First-principles data

[HSE06] MgGa₅ (1 1 0) surface [#12], film 14.7 angstroms in thickness: WF = 4.25 eV